Computed values

| formula | space group | theory | result |
|---|---|---|---|
| orthorhombic Sr₄InGe₃ | Pmm2, orthorhombic | DFT-r2SCAN | resistivity times mean free path along worst axis 746 ×10⁻¹⁶ Ω m² |
| cubic MnNiCuIn | F4̄3m, cubic | DFT-r2SCAN | electrons per atom (filled shells, In 5s) 1.3; band centre from the Fermi level (filled shells, In 5s) -6.75 eV; electrons per atom (filled shells, In 5p) 2.9; band centre from the Fermi level (filled shells, In 5p) -3.57 eV |
| SrGdAuSe3 | Cmcm | DFT-HSE06 | calculated least direct gap 2.00 eV; calculated band gap with spin-orbit coupling 1.89 eV |
| CuGaAl2 | Cmcm | DFT-r2SCAN | nearest neighbours (Cu–Al) 2.51 Å; nearest neighbours (Cu–Ga) 2.54 Å |